First-principles data

When Cl on O's site in amorphous In-Ga-Zn oxide (In:Ga:Zn = 1:3:6) (at an O site originally bonded to Ga at 1.82 Å, Zn at 1.87 Å, Zn at 1.94 Å, Fermi level at the conduction band minimum, against ½Cl2 and ½O2) is calculated with HISS (remark: a learned potential made the glass; not checked against measurements; one site in one model), the formation energy in charge state +1 is 2.68 eV.
We ran PBEsol (partly with r2SCAN force constants) + T-matrix and Boltzmann transport on substitutional Bi (BiGe) in Ge-I (charge +1, no free-carrier scattering, 1e20 defects/cm³) (remark: the same calculation in r2SCAN missed its lab check on dopants that give free carriers; the host's gap nearly or wholly closes in this functional) and found that its κ_lat(200 K) is 43.9 W/(m·K), its κ_lat(400 K) is 24.3 W/(m·K) and its κ_lat(600 K) is 16.6 W/(m·K).
When the Σ9 (111)/(-1-15)[1-10] asymmetric tilt grain boundary in bcc Ta is calculated with DFT (r2SCAN) (remark: may depend on the cell's size), the distance from the center of the largest interstitial hole to the nearest nucleus is 2.23 Å.
We ran HSE06 on r2SCAN geometries on a Ga atom (with a share of the trapped electrons; neighbours O at 1.89, 1.90 and 1.99 Å; nearest metal Zn at 2.58 Å; 1.32 Å from the defect) at an O vacancy (charge 0; the missing O was bonded to 2 Ga and 1 Zn; nearest metals Ga at 1.3 Å, Zn at 1.9 Å, Ga at 2.5 Å, Ga at 3.1 Å and Zn at 3.4 Å) in amorphous InGaZnO4 (remark: such values missed their lab check; a learned potential made the glass) and found that its nuclear quadrupole coupling constant C_Q of ⁷¹Ga is -16.4 MHz and its EFG asymmetry parameter η is 0.36.
We ran DFT (r2SCAN) on Ni3Sn (Pmmn, no. 59) (with the a axis shorter than b) (remark: not checked against measurements) and found that its areal ballistic conductance for transport normal to the (111) plane is 0.750 ×10¹⁵ S/m² and its ⟨G/A⟩ in the ballistic limit, averaged over all plane normals is 0.738 ×10¹⁵ S/m².
We ran scalar-relativistic r2SCAN on an isolated pair of neutral Li and Mo atoms (lowest electronic state found, relative to the separate atoms) (remark: not checked against measurements) and found that its interaction energy ΔE_int at 0.35 Å is 791.3 eV, its interaction energy ΔE_int at 0.4 Å is 564.1 eV, its interaction energy ΔE_int at 0.45 Å is 408.8 eV, its interaction energy ΔE_int at 0.5 Å is 301.9 eV, its interaction energy ΔE_int at 0.6 Å is 173.7 eV and its interaction energy ΔE_int at 0.7 Å is 106.2 eV.
When Ge segregated at the Σ5 (210)[001] symmetric tilt grain boundary in bcc Mo (one solute atom per 0.89 nm²) is calculated with DFT (r2SCAN) (remark: not checked against measurements), the free-surface segregation energy, ΔE_seg^FS, relative to substitutional solute in bulk Mo, with the solute where cleavage leaves it (negative = segregation favored) is -2.34 eV.
We ran B3LYP-D4/C-PCM with no outer waters on aqueous C3H3NS (singlet; ligand, in any protonation state: thiazole) and found that its zero-point energy (ZPE) is 144.3 kJ mol⁻¹.
When an H atom (of a hydroxyl; nearest O at 0.980 and 2.09 Å; its O has Ga at 1.89 Å (which has 4 O), In at 2.30 Å (6 O), In at 2.46 Å (5 O)) at interstitial H (charge -1; as a hydroxyl; nearest metals Ga at 2.4 Å, In at 2.6 Å, In at 2.7 Å, Ga at 2.8 Å and Ga at 2.9 Å) in amorphous In-Ga-O with In:Ga = 1:1 is calculated with HSE06 on r2SCAN geometries (remark: such values missed their lab check, which had only other elements; a learned potential made the glass; the structure isn't a minimum in HSE06; metals trap two of the electrons, and in HSE06 such forms are almost never as stable as charge +1; includes a lasting rearrangement of the glass), the ²H C_Q is 0.255 MHz and the EFG asymmetry parameter η is 0.06.
When an O atom (bonded to 2 In and 1 Zn; 2.76 Å from the defect) at an O vacancy (charge 0; the missing O was bonded to 2 In and 1 Zn; nearest metals In at 1.7 Å, In at 1.9 Å, Zn at 2.1 Å, In at 3.4 Å and In at 3.5 Å) in a-In–Ga–Zn–O with cation ratio In:Ga:Zn = 10:1:1 is calculated with LAK on r2SCAN geometries (remark: such values missed their lab check; a learned potential made the glass; it may ionize in a larger cell), the ¹⁷O QCC (C_Q) is 4.39 MHz.
When one N atom replacing one O atom in amorphous In-Ga-Zn oxide (In:Ga:Zn atomic ratio 5:1:3) (at an O site originally bonded to Zn at 1.91 Å, Zn at 1.98 Å, In at 2.16 Å, In at 2.23 Å) is calculated with hybrid DFT (HSE06) (remark: a learned potential made the glass; not checked against measurements, and a related check on crystals missed; a single hole may be bound too weakly; one site in one model), the defect correlation energy U_eff is -0.65 eV.
When CCHC* → CCC* + H* on Si-terminated TiSi(210) (b < c < a) is calculated with r2SCAN+rVV10//rev-vdW-DF2 (remark: not checked against measurements), the ΔE_rxn (species adsorbed separately) is 0.58 eV.
We ran DFT (PBEsol) on the band of the Hf-O stretch of OH bonded to Hf (one mode per cell) at the reacting site after the step O-H* + HfI4 → O-HfI3* + HI on hydroxylated (-111) surface of monoclinic HfO2 with 2.3 terminal OH/nm² and 2.3 bridging OH/nm² (1.3 nm² cell) (remark: such values missed their lab check in r2SCAN+rVV10; the product may have lower forms) and found that its band position (harmonic approximation) is 565 cm^-1.
We ran BEEF-vdW on rescaled rev-vdW-DF2 geometries on Si in place of one Rh atom in the top plane of the Rh(100) surface (remark: the same calculation in rev-vdW-DF2 missed its lab check on pure metals) and found that its substitutional formation energy E_form (Si supplied by solid silicon, Rh removed to solid rhodium) is -1.64 eV and its ΔE_seg (this site minus the equivalent site at 3.7 Å depth) is -0.55 eV.
We ran B3LYP-D4/C-PCM on the first transition state in the aqueous cleavage of the Ga-N bond of Ga(OH)2(H2O)-NHGa(OH)2(H2O) (a cluster model of GaN) by H2O2 (keeping its O-O bond) (3 further explicit waters, etchant at 1 mol/L, a path on which the metal first binds the new group; at this point: Ga-O forms and H transfer) and found that its Ga(central)–N(leaving) bond length is 1.994 Å, its imaginary-mode frequency νi (magnitude) is 559 cm^-1, its interatomic distance r(Ga-O) for the developing bond is 2.162 Å and its forming bond–leaving group bond angle is 85 degrees.
When LaAl2Ge2 (P-3m1) (r2SCAN structure) is calculated with HSE06 + Boltzmann transport with a constant relaxation time (remark: the same calculation in r2SCAN missed its lab check on Hall coefficients for a constant mean free path; so anisotropic that a polycrystal's value can lie far from the mean), the 295 K ordinary Hall coeff. (low field, B along a, − for electrons, + for holes) is -2.32 ×10⁻¹⁰ m³/C, the normal Hall coefficient at 295 K in a weak magnetic field parallel to c (negative for n-type conduction) is -1.91 ×10⁻¹⁰ m³/C and the orientationally averaged weak-field ordinary Hall coefficient at 295 K is -2.18 ×10⁻¹⁰ m³/C.
We ran r2SCAN+rVV10 on a gain peak (mostly the C-H stretch of CH bonded to three C) in the infrared difference spectrum (after less before, reacting groups only, field normal to the surface, 20 cm-1 line width) of the step C-H* + MoO2Cl2 → C-MoO2Cl* + HCl on diamond(111), with one H on each top C atom (0.9 nm² cell) (remark: the product may have lower forms) and found that its band position (harmonic approximation) is 3002 cm^-1.
When gaseous SO2F2 (name: sulfuryl fluoride) is calculated with r2SCAN-D4//ωB97X-D3(BJ) (remark: this method's mean absolute error is over its lab check's limit), the adiabatic EA is 1.46 eV.
When the band of the antisymmetric C-H stretch of CH3 bonded to Si (6 modes per cell) at the reacting site after the step N-H* + SiMe3(NMe2) → N-SiMe3* + HNMe2 on (101) surface of α-cristobalite SiO2 with 4.9 NH2 groups per nm² (1.6 nm² cell) is calculated with rev-vdW-DF2 (remark: such values missed their lab check in r2SCAN+rVV10; one of several forms of this termination; the product may have lower forms), the intensity-weighted mean harmonic frequency is 3008 cm^-1.
We ran optB88-vdW//rev-vdW-DF2 on the step in which adsorbed TiCl4 and adsorbed SiCl3 react to give adsorbed TiCl3 and adsorbed SiCl4 on Si-terminated C54-TiSi2(111) (remark: the same calculation in rev-vdW-DF2 missed its lab check; further bonds break past the saddle) and found that its Ea relative to separately adsorbed reactants is 0.95 eV.
We ran B2GP-PLYP-D3(BJ)//ωB97X-D3(BJ) on the gas-phase dissociative ionization e⁻ + InMe2(iPr) → InMe2 + iPr⁺ + 2 e⁻ (remark: not checked against measurements) and found that its 0 K thermochemical threshold energy is 9.59 eV.
We ran LAK + defect scattering theory on a substitutional F impurity at the Si site (FSi) in WSi2 (I4/mmm, no. 139) (remark: not checked against measurements; only the initial slope, as a whole at.% may add far less; may not be converged with the cell's size) and found that its orientationally averaged specific residual resistivity (dilute limit) is 185 μΩ cm per at.%.
We ran transition-state theory on HSE06-D3(BJ)//r2SCAN+rVV10 on the reaction GeH3CH3(g) → GeH2CH3* + H* (dissociative adsorption) at neighbouring atoms of two dimers in one row (bare Si and bare Si) on clean Si(001) 2×1 (2.36 nm² cell) (remark: r2SCAN+rVV10 missed its lab check on barriers) and found that its log10 k_ads→TS (k in s⁻¹) at 800 °C is 10.3 and its log10 k_ads→TS (k in s⁻¹) at 1000 °C is 10.6.
We ran rev-vdW-DF2 on r2SCAN+rVV10 geometries on 1H-WS2 monolayer, free-standing, with one top-side S point vacancy and one Ta atom (remark: the same calculation in r2SCAN+rVV10 missed its lab check) and found that its maximum binding energy over all sites, relative to the free atom (positive = bound) is 5.86 eV, its transition-state energy for penetration relative to the free atom is -1.95 eV, its energy of the lowest-energy site referenced to the adatom on the pristine sheet is -3.62 eV and its transition-state energy of through-layer migration, adatom on the pristine layer as reference is 0.29 eV.